Calculated properties

Calculations on Na<sub>2</sub>Cu<sub>2</sub>ZrS<sub>4</sub>(010) (C2/m) (film 5.5 angstroms in thickness) with PBEsol yield a specific surface energy of 0.76 J/m^2.

With LAK, we obtain for a Bi-for-S substitution in CsHS (I4/m) (1/8 substitution) (remark: doubtful) a computed max. energy gap near E<sub>F</sub> of 1.494 eV and a computed energy of the lowest unoccupied state relative to the highest occupied state of 0.224 eV.

With WC, we obtain for Cs<sub>2</sub>HgF<sub>4</sub>(001) (I4/mmm) (film 14.2 angstroms in thickness) a computed minimum direct band gap of 3.646 eV.

With MACE-MPA-0 (machine-learned potential), we obtain for Ta<sub>2</sub>WSi<sub>2</sub>(101) (P4/mbm) (film 12.4 angstroms in thickness) a specific surface energy of 2.50 J/m^2.

Calculations on a neutral vacancy on the Au sublattice (next to 2 Au and 6 Sn) in Au<sub>2</sub>InSn<sub>3</sub> (P-6m2) (36-atom cell, chemical potentials of the pure elements) with rMS-RPBEl (remark: doubtful: it includes the strain energy of another functional's geometry) yield an E<sub>f</sub> of 0.64 eV.

Calculations on a Cd-for-Bi substitution (next to 8 Bi and 4 Sr) in SrCaBi<sub>6</sub> (P4/mmm) (1/24 substitution) with AM05 (remark: doubtful: it includes the strain energy of another functional's geometry) yield a ΔE<sub>sub</sub> of 0.28 eV.

Calculations on Y<sub>4</sub>N<sub>2</sub>S<sub>2</sub>Se(010) (C2/m) (film 3.8 angstroms in thickness) with r2SCAN yield a computed electronic band gap of 2.65 eV.

With r2SCAN, we obtain for Pt7Ag2 (P-31m) a DOS within ~0.2 eV of E<sub>F</sub> of 1.070 states/eV per atom.

Calculations on the (110) surface of Ti3Fe4Ga (P4/mmm) (6.2 Å film) with SOGGA (remark: doubtful) yield a work function φ of 4.59 eV.

With AM05, we obtain for MgZrNi (P-62m) a DOS within ~0.4 eV of E<sub>F</sub> of 0.894 states/eV per atom.

With PBEsol, we obtain for GdCr<sub>2</sub>Si<sub>2</sub> (I4/mmm) a lattice constant a of 3.808 Å, a unit-cell parameter c of 10.68 Å, a calculated density of 6.810 g/cc, a ⟨d<sub>NN</sub>⟩ of 2.499 Å and a separation of the closest pair of atoms of 2.383 Å.

With HISS, we obtain for SiGe(010) (P2<sub>1</sub>/m) (7.8 Å thick hydrogen-passivated film) an electron affinity (EA) of 3.07 eV.

With r2SCAN, we obtain for SrPuO4 (R-3m) a largest atomic spin magnetic moment of 2.483 μ_B.

With EAM (force field), we obtain for Ag<sub>4</sub>CuNi<sub>4</sub> (C2/m) an aggregate shear-wave velocity V<sub>S</sub> of 1.787 km/s and a Debye temperature Θ<sub>D</sub> from the average sound velocity of 247.5 K.

With PBEsol, we obtain for IrCo<sub>7</sub>Ni<sub>2</sub> (C2/m) a magnetic moment per atom of 1.28 μB per atom.

With r2SCAN, we obtain for Ag<sub>2</sub>CdGeTe<sub>3</sub>S (P1) a hole conductivity effective mass (directional harmonic mean) of 0.189 m₀ and an alloy formation enthalpy from the I-4 parent compounds Ag<sub>2</sub>CdGeTe<sub>4</sub> and Ag<sub>2</sub>CdGeS<sub>4</sub> of 17.03 meV atom⁻¹.